| Compound | Symmetry | System | Functional | Remark | Energy per atom referenced to form 1 in space group P63mc [meV atom⁻¹] |
|---|---|---|---|---|---|
| wurtzite ZnS | P63mc | started as wurtzite | PBE+D3(BJ) | doubtful: it includes the strain energy of another functional's geometry | 2.77 |
| moissanite-6H (SiC) | - | initial space group P63mc, form 2 | PET-OMAD-S (machine-learned potential) | - | -0.32 |